Computed values

Formula, Symmetry, Theory, Mean atomic volume [Å^3/atom]
Cs2TeSe2, "Immm, no. 71", r2SCAN, 37.6